[DD-RSH-CAM] GeSi2 (P-4m2), neutral Ge antisite on the Si site (Ge_Si) (site 4 of 5), 48-atom cell: theoretical largest eigenvalue gap in the neighborhood of the Fermi level = 0.910 eV, theoretical HOMO-LUMO gap = 0.910 eV
[DFT-HSE06] Ga2InBP4 (R3m), Zn dopant on a Ga site (Zn_Ga) (site 2 of 2), 1 in 8: theoretical largest eigenvalue gap in the neighborhood of the Fermi level = 0.880 eV, theoretical HOMO-LUMO gap = 0.000 eV
[DFT-HSE06] AlGa2BAs4 (Cm), neutral Al antisite on the B site (Al_B), 48-atom cell: theoretical largest eigenvalue gap in the neighborhood of the Fermi level = 1.380 eV, theoretical HOMO-LUMO gap = 1.380 eV
[HSEsol] CoAuF6, nanosheet: theoretical largest eigenvalue gap in the neighborhood of the Fermi level = 3.520 eV, theoretical HOMO-LUMO gap = 3.520 eV, largest atomic spin magnetic moment = 3.123 μ_B